First-principles data

Compound; System; Theory; Remark; Result
hydroxylated α-Al2O3(0001), with 15.3 bridging OH per nm²; "reaction O-TaCl4* + H2O → O-TaCl3(OH)* + HCl (co-reactant's ligand exchange; following O-H* + TaCl5 → O-TaCl4* + HCl; the grafted Ta is bonded to one O and two OH of the surface), 1.37 nm² cell"; transition-state theory on RPBE//r2SCAN+rVV10; "r2SCAN+rVV10 missed its lab check on barriers; a higher saddle may lie on the way; a lower path may exist"; "lg(r/s⁻¹) per vacant site for reaction from the gas phase at 100 °C and 1 Torr -7.1; lg(r/s⁻¹) per vacant site for reaction from the gas phase at 200 °C and 1 Torr -5.3; lg(r/s⁻¹) per vacant site for reaction from the gas phase at 300 °C and 1 Torr -4.0; lg(r/s⁻¹) per vacant site for reaction from the gas phase at 400 °C and 1 Torr -3.1; base-10 logarithm of the forward reaction rate constant (s⁻¹) from the adsorbed complex at 100 °C 0.2; base-10 logarithm of the forward reaction rate constant (s⁻¹) from the adsorbed complex at 200 °C 2.6"
gas-phase dissociative electron attachment e⁻ + ZrCl3(OEt) → ZrCl2(OEt) + Cl⁻; -; CCSD(T)//ωB97X-D3(BJ); not checked against measurements; thermochemical threshold E_th(0 K) 1.47 eV
a single Co adatom on Al(111) with Ti in a quarter of its top layer; -; RPBE; "not checked against measurements; the adatom is metastable, as it's lower once it enters or rearranges the surface; functionals disagree on its spin; the added element's arrangement is assumed"; hopping barrier along the easiest diffusion direction 0.437 eV
H-Si(110) surface with each top Si atom singly terminated; etch step (*Si)(*SiH)2SiH + F(g) → (*Si)(*SiH)2Si• + HF(g) (F• taking H), 1.25 nm² supercell; r2SCAN+rVV10; not checked against measurements; "ΣE(isolated products) − ΣE(isolated reactants) -2.50 eV; adsorbed product complex energy with respect to the isolated reactants -2.70 eV; desorption energy E_des of the volatile product 0.20 eV"